First-principles data

r²SCAN+D4 run on SrMg2H6 (P-31m) finished: calculated energy band gap = 3.39 eV